First-principles data

ScRh3O6 [#146] was studied in DD-RSH-CAM with spin-orbit coupling, where its calculated Eg equals 2.94 eV.
Within HSE06, BaHfTe3 [#62] is found to have a calculated Eg of 0.35 eV.
Ga3Mo4Se11 [#150] was studied in DD-r2SCANH with spin-orbit coupling, where its calculated Eg equals 1.68 eV.
Within HSE06, diboron trioxide [#199] is found to have a calculated Eg of 8.50 eV. In experiments on B2O3 (amorphous), the optical gap is 7.2 eV (UV absorption edge).
Ti2Fe2Ir2ZnSi [#115] was studied in r2SCAN, where its calculated Eg equals 0.30 eV.
Within DD-RSH-CAM with spin-orbit coupling, SiOSe [#24] is found to have a calculated Eg of 4.74 eV.
Within DD-r2SCANH with spin-orbit coupling, La5GaTi4O17 [Pnnm] is found to have a calculated Eg of 4.78 eV.
VMnFeSi [F-43m] was studied in HSE06, where its calculated Eg equals 0.80 eV.